Calculations on isopropoxodimethylaluminium adsorbed on a full inhibitor layer of butanethiol (bound by BuSH → C4H9S* + ½ H2; 6.1 per nm²), less one molecule per cell, on clean W(110) surface (1.48 nm² supercell, gas pressure 10 Pa) with transition-state theory on optB88-vdW//r2SCAN+rVV10 (remark: not checked against measurements; the reference layer relaxed to a lower form; with estimated vibrations) yield a log10 of the equilibrium site occupancy (fraction of sites) by the intact molecule at 250 °C, neglecting reactions of -7.1.